Computed values

## Ca2Ag5Zn2Al [P4/mbm]
DFT-r2SCAN results
Bader partial charge averaged over Ca sites: 1.39 e
Bader partial charge averaged over Ag sites: -0.70 e
Bader partial charge averaged over Zn sites: -0.07 e
Bader partial charge averaged over Al sites: 0.88 e

## Hf5Ti [P-62m]
DFT-r2SCAN results
Bader partial charge averaged over Hf sites: -0.12 e
Bader partial charge averaged over Ti sites: 0.63 e

## MgFePd2 [P4/mmm]
DFT-r2SCAN results
Bader partial charge averaged over Mg sites: 1.57 e
Bader partial charge averaged over Fe sites: 0.71 e
Bader partial charge averaged over Pd sites: -1.14 e

## Sr2Ag3Au [Fmmm]
DFT-r2SCAN results
Bader partial charge averaged over Sr sites: 1.41 e
Bader partial charge averaged over Ag sites: -0.60 e
Bader partial charge averaged over Au sites: -1.01 e